DFT results

[r2SCAN+rVV10] Al2O3(0001) (α phase, clean surface), surface O atom (bonded to 3 Al, and to Si of the adsorbate; 0.1 Å below the adsorbate-free surface's top heavy atom; one of 3 alike) beside reacted SiH2 (split into Si (on O) and 2 × H (on Al)), coverage 0.73 per nm² (remark: other products may be lower): minimum bond distance r_min(O–Al) = 1.89 angstrom, length of the longest oxygen–aluminum bond = 2.10 angstrom, r(O_surf–Si_ads) = 1.80 angstrom